At the vdW-DF-cx level, an Al2Ba3Si2(010) slab in Immm, no. 71 (d_slab = 7.7 Å) shows an electronic DOS in a window of about ±0.2 eV centered on the Fermi energy of 0.594 states/eV per atom.